{"compound": "TiO2(B)", "space_group": "#12", "system": "+0.8% isotropic strain within the (001) plane", "method": "DFT (LDA)", "energy relative to the unstrained cell [meV/atom]": 1.843, "mean in-plane stress, positive in tension [GPa]": 3.190}
{"compound": "monoclinic TaNbW2As8", "space_group": "#8", "system": "-3% (100) biaxial strain, out-of-plane dimension fixed", "method": "PET-MAD-S 1.6 (machine-learned potential)", "energy relative to the unstrained cell [meV/atom]": 28.46, "mean in-plane stress, positive in tension [GPa]": -9.204}
{"compound": "tetragonal FeCoO2", "space_group": "#123", "system": "+1.5% isotropic strain within the (001) plane", "method": "PET-OMat-S (machine-learned potential)", "remark": "not the ground state", "energy relative to the unstrained cell [meV/atom]": 1.930, "mean in-plane stress, positive in tension [GPa]": 2.021}
{"compound": "orthorhombic AgAuTe", "space_group": "#63", "system": "-4.5% [001] uniaxial strain, lateral dimensions fixed", "method": "DFT-PBEsol", "energy relative to the unstrained cell [meV/atom]": 5.008, "uniaxial stress, positive in tension [GPa]": -1.584}
{"compound": "monoclinic Pb3Sn2S5", "space_group": "#12", "system": "shear strain of +3.38% between the [100] and [010] directions", "method": "PET-MAD-S 1.6 (machine-learned potential)", "energy relative to the unstrained cell [meV/atom]": -6.519, "shear stress [GPa]": 0.476}
{"compound": "γ-Zn3P2O8", "system": "shear strain of +3% between the [001] and [010] directions", "method": "PET-OMat-S (machine-learned potential)", "energy relative to the unstrained cell [meV/atom]": 1.077, "shear stress [GPa]": 0.871}
{"compound": "In3Ga3WO12", "space_group": "R3", "system": "-1% biaxial strain in the (0001) plane", "method": "PET-OMat-S (machine-learned potential)", "energy relative to the unstrained cell [meV/atom]": 1.120, "mean in-plane stress, positive in tension [GPa]": -1.549}
{"compound": "orthorhombic LiC", "space_group": "#71", "system": "+3% isotropic strain within the (001) plane", "method": "DFT-PBEsol", "energy relative to the unstrained cell [meV/atom]": 6.556, "mean in-plane stress, positive in tension [GPa]": 3.442}
{"compound": "WMoS4", "system": "sheet, +3.2% uniaxial strain along a shortest lattice vector, other dimensions held", "method": "Stillinger-Weber (force field)", "energy relative to the unstrained cell [meV/atom]": 9.950, "uniaxial stress, positive in tension [N/m]": 3.426}
{"compound": "beta-SnF2", "space_group": "#19", "system": "+1% [100] uniaxial strain", "method": "rev-vdW-DF2", "energy relative to the unstrained cell [meV/atom]": -0.106, "uniaxial stress, positive in tension [GPa]": 0.102}
{"compound": "wolframite-type ScNbO4", "system": "+1% isotropic strain within the (001) plane", "method": "rSCAN", "energy relative to the unstrained cell [meV/atom]": 1.855, "mean in-plane stress, positive in tension [GPa]": 2.931}
{"compound": "monoclinic MgWO4", "system": "+1.6% (100) biaxial strain, out-of-plane dimension fixed", "method": "AM05", "energy relative to the unstrained cell [meV/atom]": 5.617, "mean in-plane stress, positive in tension [GPa]": 4.811}
{"compound": "orthorhombic LiBiI4", "space_group": "#74", "system": "+1% isotropic strain within the (001) plane", "method": "DFT-PBE", "energy relative to the unstrained cell [meV/atom]": 0.362, "mean in-plane stress, positive in tension [GPa]": 0.158}
{"compound": "monoclinic NaHSeO4", "space_group": "#14", "system": "-1.2% [001] uniaxial strain", "method": "SevenNet-0+D3(BJ) (machine-learned potential)", "energy relative to the unstrained cell [meV/atom]": 0.186, "uniaxial stress, positive in tension [GPa]": -0.375}
{"compound": "orthorhombic Cd4Se2STe", "space_group": "#25", "system": "+1.5% [100] uniaxial strain", "method": "DFT-PBE", "energy relative to the unstrained cell [meV/atom]": 0.772, "uniaxial stress, positive in tension [GPa]": 0.631}
{"compound": "Ge2Si3", "space_group": "R3m", "system": "-1.2% biaxial strain in the (0001) plane", "method": "MACE-MPA-0 (machine-learned potential)", "energy relative to the unstrained cell [meV/atom]": 3.597, "mean in-plane stress, positive in tension [GPa]": -2.279}